crystal & system & functional & remark & result \\
\hline
otherwise H-covered Al0.5Ga0.5N(0001) & reaction NH3(g) + CH3* → NH2* + CH4(g) (exchange with a surface group; the molecule's H atom bonds to the surface group's C atom, and the rest of the molecule stays on the surface) at a surface Ga atom, H on three top atoms in four, a neighbouring Ga bears H, 1.02 nm² cell & RPBE//r2SCAN+rVV10 & not checked against measurements; one random arrangement of the alloy & binding energy of the reactant to the surface (negative if bound) -1.61 eV; energy of the separated products relative to the separated reactants -0.98 eV; relative energy of the adsorbed product state before desorption (separated reactants = 0) -0.77 eV; desorption energy of the gas-phase product -0.21 eV \\
4H-SiC(0001) fully terminated by OH on the top-layer Si atoms, one per atom & reaction O-H* + ZnEt2 → O-ZnEt* + C2H6 (first ligand exchange), 0.98 nm² cell & HSE06-D3(BJ)//r2SCAN+rVV10 with a ωB97M-V cluster correction & not checked against measurements; on the hexagonally stacked one of this polytype's two terraces & binding energy of the reactant to the surface (negative if bound) -0.54 eV; energy of the separated products relative to the separated reactants -1.83 eV; relative energy of the adsorbed product state before desorption (separated reactants = 0) -2.09 eV; desorption energy of the gas-phase product 0.26 eV \\
α-cristobalite SiO$_{2}$(101) surface with 4.9 single silanols/nm² & etch step (*O)SiF(CH3)2 + HF(g) → *OH + SiF2(CH3)2(g) (HF breaking the last Si-O back bond), 1.63 nm² cell & r2SCAN+rVV10 & not checked against measurements & adsorption energy ΔE$_{ads}$ of the unreacted species (more negative = more strongly bound) -0.72 eV; energy of the separated products relative to the separated reactants -0.07 eV; relative energy of the adsorbed product state (separated reactants = 0) -0.56 eV; desorption energy of the gas-phase product 0.49 eV \\
(010)-oriented β-Ga$_{2}$O$_{3}$ with a hydroxylated surface, 5.8 terminal and 5.8 bridge-bonded OH per nm² & reaction O-GaMe2* + O → O-GaOMe* + Me (ligand's substitution by a radical; following O-H* + GaMe3 → O-GaMe2* + CH4; the grafted Ga is bonded to one O and one OH of the surface), 1.37 nm² cell & HSE06-D3(BJ)//r2SCAN+rVV10 & not checked against measurements & E$_{ads}$ of the unreacted molecule (negative = bound) -0.32 eV; overall reaction energy, from separated reactants to separated products -1.40 eV; energy change from separated reactants to products still adsorbed on the surface -1.63 eV; desorption energy of the gaseous product 0.23 eV \\
otherwise H-terminated Ge(110) & reaction C2H4(g) → C2H4* (addition to dangling bonds; one C atom bonds to each site) at two top atoms that face each other across a trough (bare Ge and bare Ge), 1.36 nm² cell & RPBE//r2SCAN+rVV10 & not checked against measurements & E$_{ads}$ of the unreacted molecule (negative = bound) 0.06 eV; reaction energy ΔE, separated reactants → product -1.35 eV \\
(01$\bar{1}$2)-oriented InF$_{3}$ surface & ligand transfer F* + Ga(CH3)3 → CH3* + GaF(CH3)2, which hands CH3 to a top In atom (originally bonded to 6 F), 1.17 nm² cell & rev-vdW-DF2//r2SCAN+rVV10 & not checked against measurements; a ligand has nearly transferred in the adsorbed state & adsorption energy E$_{ads}$ prior to reaction, with negative values for exothermic adsorption -1.27 eV \\
(0001)-oriented beta-Si$_{3}$N$_{4}$ with surface concentrations of 6.0 NH$_{2}$/nm2 and 6.0 NH/nm2 & reaction N-AlMeCl* + N2H4 → N-AlCl(NHNH2)* + CH4 (co-reactant's ligand exchange; following N-H* + AlMe2Cl → N-AlMeCl* + CH4; the grafted Al is bonded to one N and two NH2 of the surface), 1.50 nm² cell & RPBE//r2SCAN+rVV10 & not checked against measurements & binding energy of the reactant to the surface (negative if bound) -0.10 eV; energy of the separated products relative to the separated reactants -0.60 eV; reaction energy from separated reactants to separated products at the most favorable site found -0.86 eV; relative energy of the adsorbed product state before desorption (separated reactants = 0) -0.50 eV; desorption energy of the gas-phase product -0.10 eV \\
a-InGaZnO$_{4}$ slab with a surface OH concentration of 6.9 per nm² & reaction O-H* + SnCl4 → O-SnCl3* + HCl (first ligand exchange), 1.16 nm² cell & HSE06-D3(BJ)//r2SCAN+rVV10 & not checked against measurements; one patch of a glass that a learned potential made & binding energy of the reactant to the surface (negative if bound) -2.07 eV \\
hydroxylated m-HfO$_{2}$($\bar{1}$11) with 2.3 terminal and 2.3 bridging OH per nm² & reaction O-H* + GeBr4 → O-GeBr3* + HBr (first ligand exchange), 1.31 nm² cell & RPBE//r2SCAN+rVV10 & not checked against measurements; other bonds change too & binding energy of the reactant to the surface (negative if bound) 0.48 eV; energy of the separated products relative to the separated reactants 0.60 eV; relative energy of the adsorbed product state before desorption (separated reactants = 0) 0.75 eV; desorption energy of the gas-phase product -0.15 eV \\
bare cobalt (0001) facet & etch step CF4(g) → CF3 (near the surface, with no covalent bond to it) + F (on 3 Co) (CF4 breaking its C-F bond), 0.84 nm² cell & r2SCAN+rVV10 & not checked against measurements & adsorption energy E$_{ads}$ prior to reaction, with negative values for exothermic adsorption -0.22 eV; ΔE$_{rxn}$ (separated reactants → product) 0.91 eV \\
LaF3(0001) & ligand transfer F* + HfCl4 → Cl* + HfFCl3, which hands Cl to a top La atom (originally bonded to 9 F), 1.33 nm² cell & HSE06-D3(BJ)//r2SCAN+rVV10 & not checked against measurements & adsorption energy E$_{ads}$ prior to reaction, with negative values for exothermic adsorption -2.11 eV; net reaction energy including product desorption, relative to the separated reactants -0.42 eV; reaction energy with products still adsorbed, relative to the separated reactants -2.27 eV; product desorption energy 1.85 eV \\
clean tungsten (110) surface & reaction SiH3(NiPr2) → SiH3* + NiPr2* (dissociative adsorption), 1.13 nm² cell & RPBE//r2SCAN+rVV10 & not checked against measurements & E$_{ads}$ of the unreacted molecule (negative = bound) -2.03 eV; reaction energy ΔE, separated reactants → product -1.00 eV; reaction energy ΔE, separated reactants → product, at the most favorable site found -1.64 eV \\
dimerized Si$_{0.5}$Ge$_{0.5}$(100)-(2×1) with all dimer atoms singly capped by hydrogen & etch step (*Ge)2(*SiH)Ge• + IF5(g) → (*Ge)2(*SiH)GeF + IF4(g) (the dangling bond taking F from IF5), 1.22 nm² cell & rev-vdW-DF2//r2SCAN+rVV10 & not checked against measurements; one random arrangement of the alloy & adsorption energy ΔE$_{ads}$ of the unreacted species (more negative = more strongly bound) -0.33 eV \\
InAs(110) surface without adsorbates & reaction ZnEt2 → ZnEt* + Et* (dissociative adsorption), 1.57 nm² cell & ωB97M-V//r2SCAN+rVV10 & not checked against measurements & E$_{ads}$ of the unreacted molecule (negative = bound) -1.02 eV; reaction energy ΔE, separated reactants → product -1.27 eV; reaction energy ΔE, separated reactants → product, at the most favorable site found -1.40 eV \\
bare Ag(111) & reaction N2H4 → NHNH2* + H* (dissociative adsorption), 1.15 nm² cell & rev-vdW-DF2//r2SCAN+rVV10 & not checked against measurements & E$_{ads}$ of the unreacted molecule (negative = bound) -0.58 eV; reaction energy ΔE, separated reactants → product 0.83 eV; reaction energy ΔE, separated reactants → product, at the most favorable site found 0.46 eV \\
amorphous Si$_{2}$N$_{2}$O with 1.7 × 10¹⁴ NH$_{2}$/cm², 3.4 × 10¹⁴ OH/cm² and 3.4 × 10¹⁴ NH/cm² & etch step (*NH)2(*O)Si(OH) + HCl(g) → (*NH)2(*O)SiCl + H2O(g) (HCl replacing OH), at the Si that starts bonded to O at 1.62, O at 1.66, N at 1.70 and N at 1.73 Å, whose 1.62 Å bond breaks, 1.18 nm² cell & rev-vdW-DF2//r2SCAN+rVV10 & not checked against measurements; a proton is already shared or passed in the adsorbed state; one patch of a glass that a learned potential made; one site of one small amorphous model; the surface is metastable, as it has a lower form & adsorption energy ΔE$_{ads}$ of the unreacted species (more negative = more strongly bound) -0.79 eV \\
amorphous GaF3 & ligand transfer F* + SiCl4 → Cl* + SiFCl3, which hands Cl to a top Ga atom (originally bonded to 5 F), 1.39 nm² cell & RPBE//r2SCAN+rVV10 & not checked against measurements; one site of one small amorphous model & adsorption energy E$_{ads}$ prior to reaction, with negative values for exothermic adsorption 0.30 eV; net reaction energy including product desorption, relative to the separated reactants -0.79 eV; reaction energy with products still adsorbed, relative to the separated reactants -0.60 eV; product desorption energy -0.19 eV \\
clean (110) face of GeO$_{2}$ in the tetragonal rutile structure & etch step CF4(g) → CF3 (on 1 O) + F (on 1 Ge) (CF4 breaking its C-F bond), 1.07 nm² cell & HSE06-D3(BJ)//r2SCAN+rVV10 & not checked against measurements; sensitive to the slab's thickness & adsorption energy ΔE$_{ads}$ of the unreacted species (more negative = more strongly bound) -0.29 eV; ΔE (separated reactants → product) -1.35 eV \\
amorphous form of HfOF$_{2}$ & ligand transfer F* + Si(CH3)4 → CH3* + SiF(CH3)3, which hands CH3 to a top Hf atom (originally bonded to 6 F), 1.39 nm² cell & RPBE//r2SCAN+rVV10 & not checked against measurements; one site of one small amorphous model & adsorption energy E$_{ads}$ prior to reaction, with negative values for exothermic adsorption 0.30 eV; net reaction energy including product desorption, relative to the separated reactants 0.81 eV; reaction energy with products still adsorbed, relative to the separated reactants 0.99 eV; product desorption energy -0.18 eV \\
clean GaN(000-1)-2×2 with Ga adatoms & reaction SiH2Cl2(g) → SiH2Cl* + Cl* (dissociative adsorption; SiH2Cl goes to the N rest atom and Cl to the Ga adatom) at an adatom and the nearest rest atom (bare Ga and bare N), 1.05 nm² cell & rev-vdW-DF2//r2SCAN+rVV10 & not checked against measurements & E$_{ads}$ of the unreacted molecule (negative = bound) -0.65 eV; reaction energy ΔE, separated reactants → product -3.24 eV \\
a-Ta$_{2}$O$_{5}$ slab with a surface OH concentration of 4.7 per nm² & reaction O-TiCl3* + H2O → O-TiCl2(OH)* + HCl (co-reactant's ligand exchange; following O-H* + TiCl4 → O-TiCl3* + HCl; the grafted Ti is bonded to two O and one OH of the surface), 1.27 nm² cell & HSE06-D3(BJ)//r2SCAN+rVV10 & not checked against measurements; one patch of a glass that a learned potential made & binding energy of the reactant to the surface (negative if bound) -0.88 eV; energy of the separated products relative to the separated reactants 0.31 eV; reaction energy from separated reactants to separated products at the most favorable site found 0.09 eV; relative energy of the adsorbed product state before desorption (separated reactants = 0) -0.17 eV; desorption energy of the gas-phase product 0.48 eV \\
H:Si(001)-2×1 & reaction GeH3SiH3(g) + H* → GeH3* + SiH4(g) (exchange with a surface group; the molecule's Ge atom gives one of its own H atoms to the leaving group, and takes the surface's) at a surface Si atom, 2.36 nm² cell & HSE06-D3(BJ)//r2SCAN+rVV10 & not checked against measurements & binding energy of the reactant to the surface (negative if bound) -0.53 eV; energy of the separated products relative to the separated reactants -0.39 eV; relative energy of the adsorbed product state before desorption (separated reactants = 0) -0.62 eV; desorption energy of the gas-phase product 0.22 eV \\
AlN(0001) under H coverage & reaction N2H4(g) + H* → N2H3* + H2(g) (exchange with a surface group; the molecule's H atom bonds to the surface group's H atom, and the rest of the molecule stays on the surface) at a surface Al atom, H on three top atoms in four, 1.00 nm² cell & RPBE//r2SCAN+rVV10 & not checked against measurements; includes a rearrangement of the surface & binding energy of the reactant to the surface (negative if bound) -2.37 eV \\
amorphous AlOF & ligand transfer F* + BBr3 → Br* + BFBr2, which hands Br to a top Al atom (originally bonded to 4 F and 2 O), 1.39 nm² cell & RPBE//r2SCAN+rVV10 & not checked against measurements; one site of one small amorphous model; the starting site has a lower form & adsorption energy E$_{ads}$ prior to reaction, with negative values for exothermic adsorption 0.69 eV; net reaction energy including product desorption, relative to the separated reactants -0.13 eV; reaction energy with products still adsorbed, relative to the separated reactants 1.24 eV \\